Calculations on Sc2Pt (Pnma) with DFT (r2SCAN) yield a D(E_F) with spin-orbit interaction of 0.99 per eV per atom and an atomization energy per atom with SOC of 5.44 eV/atom.